Computed values

compound, space group, method, Ge–neighbour distance averaged over the 2 closest atoms [angstrom], Si–neighbour distance averaged over the 2 closest atoms [angstrom]
Si₂GeC₂, "Cm, monoclinic", r2SCAN, 2.137, 1.914